Simulation summary

the Mo(C₆H₆)₂ adsorption complex on Si₀.₅Ge₀.₅(100)-(2x1) at an hydrogen coverage of one atom per dimer atom (coverage 0.82 per nm², intact) was studied in RPBE-D3//r2SCAN+rVV10 (remark: not checked against measurements; the gap nearly closes, so it's sensitive to the cell and method; one random arrangement of the alloy), where its adsorption energy (negative if bound) equals -0.57 eV.
Within ωB97M-V//r2SCAN+rVV10, Mo(NMe2)4 adsorbed on amorphous SiO2 with 4.1 Si-CH3 per nm² (coverage 0.69 per nm², intact) (remark: not checked against measurements; one small patch, and a learned potential made the glass) is found to have an adsorption energy (negative if bound) of -0.76 eV.
Within RPA@PBEsol//r2SCAN+rVV10, MoO₂Cl₂ on fluorinated m-HfO₂(001) (7.6 bridging F/nm²) (coverage 0.95 per nm², intact) (remark: not checked against measurements; partly dissociated, with a bond stretched by over 18%; one of several forms of this termination; the surface is metastable, as it has a lower form) is found to have an adsorption energy (negative if bound) of -1.94 eV.
MoOCl4 adsorbed on Si-terminated tetragonal MoSi2(112) precovered with 16.9 Si per nm² (1.24 nm² cell) was studied in rev-vdW-DF2 (remark: this method missed its lab check on clean surfaces; the surface itself rearranges; the layer rearranges into a lower form than its reference; the layer has a lower arrangement that the search missed), where its adsorption energy E_ads (negative = bound) equals -2.70 eV.
AlHF₂ adsorbed on the Al/Rh-terminated RhAl(110) surface was studied in optB88-vdW//rev-vdW-DF2 (remark: the same calculation in rev-vdW-DF2 missed its lab check), where its adsorption energy E_ads (negative = bound) equals -2.56 eV and its formation energy referenced to solid Al and gas-phase HF and H₂ equals -5.06 eV.
CH3CH2NHCH3 adsorbed on Ru(0001) was studied in r2SCAN+rVV10//rev-vdW-DF2 (remark: the same calculation in rev-vdW-DF2 missed its lab check), where its adsorption energy E_ads (negative = bound) equals -1.64 eV and its formation energy E_f with respect to gaseous CH₄, NH₃ and H₂ equals 1.10 eV.
dimethylaluminium chloride adsorbed on adsorbate-free TiN(100) (coverage 0.86 per nm², intact) was studied in vdW-DF2 (remark: the same calculation in r2SCAN+rVV10 missed its lab check; counts from the monomer, though the vapour can be largely dimers), where its adsorption energy (negative if bound) equals -1.63 eV.
Within rev-vdW-DF2, AlH3(N(CH3)3) adsorbed on Al-terminated θ-CuAl2(001) precovered with 21.9 Cu per nm² (1.46 nm² cell) (remark: this method missed its lab check on clean surfaces; the surface itself rearranges; the layer rearranges into a lower form than its reference; an adsorbed state may be short-lived; it may split as it lands; the layer has a lower arrangement that the search missed; the layer is metastable) is found to have an adsorption energy E_ads (negative = bound) of -2.54 eV and an E_ads − E_ads(clean surface), positive if weaker of -0.79 eV.
Within HSE06-D3//r2SCAN+rVV10, benzotriazole adsorbed on bare Si(100), with buckled dimers (p(2×2)) (coverage 0.85 per nm², intact) (remark: the same calculation in r2SCAN+rVV10 missed its lab check) is found to have an adsorption energy (negative if bound) of -2.27 eV.
Within r2SCAN+rVV10, tBuCOOH adsorbed on amorphous Si3N4 with 4.3 NH2 and 4.3 NH per nm² (coverage 0.86 per nm², intact) (remark: not checked against measurements; one small patch, and a learned potential made the glass; the surface is metastable, as it has a lower form) is found to have an adsorption energy (negative if bound) of -1.08 eV.
SiMe3(OMe) adsorbed on bare W(110) (coverage 0.88 per nm², intact) was studied in RPA@PBEsol//r2SCAN+rVV10 (remark: not checked against measurements), where its adsorption energy (negative if bound) equals -0.66 eV.
SiH3(NMe2) adsorbed on hydroxylated wurtzite ZnO(0001), with 5.6 bridging OH per nm² (coverage 0.92 per nm², intact) was studied in RPBE-D3//r2SCAN+rVV10 (remark: not checked against measurements; the slab has an unscreened polarization field; a bond of the surface opens), where its adsorption energy (negative if bound) equals -1.77 eV.
SiMe4 adsorbed on bare amorphous InGaZnO4 (coverage 0.86 per nm², intact) was studied in HSE06-D3//r2SCAN+rVV10 (remark: not checked against measurements; one small patch, and a learned potential made the glass), where its adsorption energy (negative if bound) equals -0.88 eV.
Within RPBE//rev-vdW-DF2, adsorbed C₂H₂ on Pt(111) (remark: the same calculation in rev-vdW-DF2 missed its lab check) is found to have an adsorption energy E_ads (negative = bound) of -1.91 eV and an energy of formation from CH₄(g) and H₂(g) of 2.63 eV.
HN(CH3)2 adsorbed on Mo(111) was studied in r2SCAN+rVV10//rev-vdW-DF2 (remark: the same calculation in rev-vdW-DF2 missed its lab check), where its adsorption energy E_ads (negative = bound) equals -1.45 eV and its formation energy E_f with respect to gaseous CH₄, NH₃ and H₂ equals 0.66 eV.
SiH₃(NiPr₂) adsorbed on a bare MgO(100) slab (coverage 0.71 per nm², intact) was studied in ωB97M-V//r2SCAN+rVV10 (remark: not checked against measurements), where its adsorption energy (negative if bound) equals -1.07 eV.
Within RPBE-D3//r2SCAN+rVV10, EtSH adsorbed on a free monolayer of h-BN (coverage 0.74 per nm², intact) (remark: not checked against measurements) is found to have an adsorption energy (negative if bound) of -0.32 eV.
Within r2SCAN+rVV10, Si(OEt)4 adsorbed on fluorinated α-Al2O3(0001), with 15.3 bridging F per nm² (coverage 0.73 per nm², intact) (remark: not checked against measurements) is found to have an adsorption energy (negative if bound) of -0.69 eV.
Within optB88-vdW, CH₂F₂/C54-TiSi₂(001), clean surface (coverage 0.64 per nm², intact) (remark: not checked against measurements; the thin slab distorts; the surface is metastable, as it has a lower form) is found to have an adsorption energy (negative if bound) of -0.58 eV.
WOCl4 adsorbed on Si-terminated tetragonal WSi2(112) was studied in r2SCAN+rVV10//rev-vdW-DF2 (remark: the same calculation in rev-vdW-DF2 missed its lab check; some starts fell apart, so it may be short-lived), where its adsorption energy E_ads (negative = bound) equals -2.55 eV and its formation energy relative to W(s), HCl(g), H₂O(g) and H₂(g) equals -3.76 eV.
Within vdW-DF2, atomic S adsorbed on bare CoSi2(111), ending in a Si-Co-Si trilayer (coverage 0.91 per nm²) (remark: not checked against measurements; a bond of the surface opens) is found to have an adsorption energy (negative if bound) of -3.47 eV.
hydroxylated monoclinic ZrO₂(1̄11) with 2.3 terminal OH, 2.3 bridging OH and 2.3 H₂O per nm², with NH₃ adsorbed (coverage 0.75 per nm², intact) was studied in rev-vdW-DF2//r2SCAN+rVV10 (remark: not checked against measurements), where its adsorption energy (negative if bound) equals -1.03 eV.
Within HSE06-D3//r2SCAN+rVV10, SiMe3(NMe2) adsorbed on Ge(100)-(2×1), with one OH and one H on each dimer, and every OH on the same side of the row (coverage 0.78 per nm², intact) (remark: not checked against measurements) is found to have an adsorption energy (negative if bound) of -0.87 eV.
Within ωB97M-V//r2SCAN+rVV10, Hf(NMe2)4 adsorbed on bare anatase TiO2(101) (coverage 0.52 per nm², intact) (remark: not checked against measurements; partly dissociated, with a bond stretched by over 18%) is found to have an adsorption energy (negative if bound) of -3.84 eV.
Within HSE06-D3//r2SCAN+rVV10, aniline adsorbed on a free monolayer of WS2 (coverage 0.72 per nm², intact) (remark: not checked against measurements) is found to have an adsorption energy (negative if bound) of -0.88 eV.
Si3H8 adsorbed on bare Cu(111) (coverage 1.14 per nm², intact) was studied in r2SCAN+rVV10 (remark: this method missed its lab check; partly dissociated, with a bond stretched by over 18%), where its adsorption energy (negative if bound) equals -2.05 eV.
Within r2SCAN+rVV10//rev-vdW-DF2, CH3NC(CH3)NCH2 adsorbed on Ru/Si-terminated CsCl-type RuSi(110) (remark: the same calculation in rev-vdW-DF2 missed its lab check) is found to have an adsorption energy E_ads (negative = bound) of -2.47 eV and a formation energy E_f with respect to gaseous CH₄, NH₃ and H₂ of 4.45 eV.
Within r2SCAN+rVV10, AsH₃(ads) on freestanding ML-MoS₂ (coverage 0.72 per nm², intact) (remark: not checked against measurements) is found to have an adsorption energy (negative if bound) of -0.19 eV.
Within optB88-vdW//rev-vdW-DF2, atomic Cl adsorbed on Al/Ni-terminated NiAl(110) precovered with 7.5 AlCl per nm² (0.94 nm² cell) (remark: the same calculation in rev-vdW-DF2 missed its lab check on clean surfaces; the layer rearranges into a higher form than its reference, and a lower one may exist; an adsorbed state may be short-lived) is found to have an adsorption energy E_ads (negative = bound) of -2.04 eV and an E_ads − E_ads(clean surface), positive if weaker of 1.24 eV.
TiBr₃ adsorbed on Al-terminated γ-TiAl(110) was studied in r2SCAN+rVV10//rev-vdW-DF2 (remark: the same calculation in rev-vdW-DF2 missed its lab check; the energy of spin polarization is rev-vdW-DF2's; the slab's lower magnetic state isn't used), where its adsorption energy E_ads (negative = bound) equals -2.78 eV and its formation energy referenced to solid Ti and gas-phase HBr and H₂ equals -5.92 eV.
SiH₃ on unpassivated NiSi(010) in Pnma notation (short axis = b) (coverage 0.89 per nm², intact) was studied in vdW-DF2 (remark: not checked against measurements; the slab relaxes otherwise than in r2SCAN+rVV10; the thin slab distorts; the surface is metastable, as it has a lower form; at best metastable, as a reacted form is lower in r2SCAN+rVV10), where its adsorption energy (negative if bound) equals -1.96 eV.